H at an interstitial site in amorphous In-Ga-Zn oxide (In:Ga:Zn = 3:2:1 at. ratio), charge -1, H coordinated by Ga at 1.53 Å and In at 2.32 Å, nearest-neighbour O of H at 2.26 Å by r²SCAN (remark: a learned potential made the glass; this method's wavenumbers just missed their lab check) → highest harmonic vibrational frequency of H 2038 cm^-1, Bader net charge on hydrogen -0.36 e
F atom elimination from CH₃CF₃ upon gas-phase electron capture to leave the CH₃CF₂⁻ anion, parent molecule: 1,1,1-trifluoroethane by PBE0-D3(BJ)//ωB97X-D3(BJ) (remark: not checked against measurements) → 0 K thermochemical threshold energy 4.80 eV
Cu2O(100) with 5.6 bridging OH per nm² (a model of copper's native oxide), carrying the product of O-H* + RuO4 → O-RuO3(OH)*, reaction RuO3(OH)* + H2 → RuHO2(OH)2*, supercell area 1.43 nm², p_gas = 10 Pa by transition-state theory on optB88-vdW//r²SCAN+rVV10 (remark: not checked against measurements; a spin crossing wasn't calculated; its electronic state is in doubt; the precursor's own reaction is doubtful; with estimated vibrations) → log10 of the forward rate constant from the adsorbed state (s⁻¹) at 250 °C -1.6
nickel monosilicide (space group Pnma), free-standing [100] nanowire (d = 0.64 nm), wire stoichiometry Ni₇Si₇, 14 atoms in the 1D unit cell by RPBE on rescaled r²SCAN geometries (remark: partly reconstructed from the ideal cut; functionals differ widely on its moments) → largest local magnetic moment on any atom 0.07 Bohr magnetons, minimum local magnetic moment (negative if antiparallel to the largest) 0.00 Bohr magnetons, net magnetic moment per 14-atom cell (sum of atomic moments) 0.30 Bohr magnetons
neutral Mn atom interacting with a neutral Hf atom in vacuum, lowest electronic state found, unrestricted calculation by scalar-relativistic LDA (remark: unlike r2SCAN's) → difference between the numbers of majority- and minority-spin electrons at 0.4 Å 1, difference between the numbers of majority- and minority-spin electrons at 2 Å 1
Ru(EtCp)2 adsorbed on Si0.5Ge0.5(100)-(2×1), with one H on each dimer atom, coverage 0.82 per nm², intact by r²SCAN+rVV10 (remark: one random arrangement of the alloy) → adsorption-induced deformation energy of the surface 0.00 eV, adsorbate preparation energy 0.02 eV, adsorbate-slab interaction energy, excluding deformation energies -0.64 eV, non-local dispersion part of the adsorption energy -0.53 eV
gas-phase reaction GaMe2(OtBu) → GaMe2(OH) + Me2C=CH2 by transition-state theory on PBE0-D3(BJ) (remark: not checked against measurements) → log10 of the high-pressure-limit rate constant in s⁻¹ at 200 °C -13.2, log10 of the high-pressure-limit rate constant in s⁻¹ at 300 °C -8.5, log10 of the high-pressure-limit rate constant in s⁻¹ at 400 °C -5.1
aluminium nitride, vanadium at the Al position, direction-averaged, defect charge +2, carrier-phonon scattering not included by PBEsol (partly with r²SCAN force constants) + T-matrix and Boltzmann transport (remark: the same calculation in r2SCAN missed its lab check on dopants that give free carriers; the defect's scattering is probably a little low) → phonon thermal conductivity at 300 K and a defect density of 1 × 10¹⁷ cm⁻³ 312 W/(m K), lattice component of the thermal conductivity at 300 K with 1 × 10¹⁸ defects per cm³ 310 W/(m K), lattice thermal conductivity (LTC) with 1 × 10^19 defects/cm^3 at T = 300 K 289 W/(m K), κ_latt(300 K) at a defect concentration of 1×10²⁰ cm⁻³ 193 W/(m K), lattice part of the thermal conductivity at 300 K with 1 × 10²¹ defects per cm³ 76.6 W/(m K)
CH₃NCH₂(a) → CH₃NCH(a) + H(a) on CoSi(100)-Co/Si by harmonic transition-state theory on RPBE//rev-vdW-DF2 → log10(kf/s⁻¹) at 200 °C 9.1, log10(kf/s⁻¹) at 300 °C 9.9, log10(kf/s⁻¹) at 400 °C 10.5, log10(k_rev/s⁻¹) at 300 °C, per site at unit coverages 9.6, log10 γ at 300 °C, γ = reaction probability per gas-surface collision -1.0
neutral V atom interacting with a neutral Sb atom in vacuum, ΔE = E_pair − ΣE_atom, lowest electronic state identified by scalar-relativistic PBE0 (remark: not checked against measurements) → interaction potential at an internuclear distance of 0.6 Å 1059.8 eV, interaction potential at an internuclear distance of 0.7 Å 612.3 eV, interaction potential at an internuclear distance of 0.8 Å 379.3 eV, interaction potential at an internuclear distance of 0.9 Å 248.0 eV, interaction potential at an internuclear distance of 1 Å 165.9 eV, interaction potential at an internuclear distance of 1.1 Å 111.1 eV
LiPt3B (space group P-62m), r2SCAN structure by r²SCAN + SOC → average Fermi velocity 6.58 ×10⁵ m/s
Zn-Sn co-doped wurtzite GaN with 12.5% Zn and 12.5% Sn on the cation sites, zero stress, single Ga₃₆Zn₆Sn₆N₄₈ SQS, monodomain state by r²SCAN (remark: not checked against measurements) → e33 0.85 C/m², e31 -0.46 C/m², e15 -0.30 C/m², clamped-film piezoelectric coefficient e31,f -0.69 C/m²
gaseous SFCl, name: chlorofluorosulfur by ωB97X-D3(BJ) → internuclear separation R(S–F) 1.607 Å, internuclear separation R(S–Cl) 1.993 Å, chlorine–sulfur–fluorine angle 101 degrees
gas-phase dissociative ionization e⁻ + MoCp2(OMe)2 → MoCp(OMe)2⁺ + Cp + 2 e⁻ by r²SCAN-D4//ωB97X-D3(BJ) (remark: not checked against measurements) → 0 K thermochemical threshold energy 7.98 eV
Al2Sc (space group Fd-3m), 0.2 at.% excess Al by r²SCAN + transition-state theory with r²SCAN vibrations (remark: this method missed its lab check on diffusion in compounds; a lower path may exist) → -d ln D/d(1/kBT) at 300 °C, D being the net-transport (not tracer) diffusivity of Al 2.74 eV, log10 of the mass-transport (non-tracer) diffusion coefficient of Al in cm²/s at 100 °C -36.1, log10 of the mass-transport (non-tracer) diffusion coefficient of Al in cm²/s at 300 °C -24.2, log10 of the mass-transport (non-tracer) diffusion coefficient of Al in cm²/s at 400 °C -20.6, pre-exponential factor of the net-transport (not tracer) diffusion coefficient of Al 0.8 cm²/s, activation volume ΔV* of the net-transport diffusion coefficient of Al (not the tracer coefficient) 0.76 atomic volumes
reaction [WOF₄(H₂O)](aq) ⇌ [WOF₄(OH)]⁻(aq) + H⁺(aq) by DLPNO-CCSD(T)/CBS//B3LYP-D4 plus ωB97M-V/SMD solvation with no outer waters and a literature proton hydration energy (remark: the same calculation in ωB97M-V/SMD missed its lab check; the method's mean absolute error on like measurements is 4.4 log units) → acid dissociation exponent at 25 °C -3.2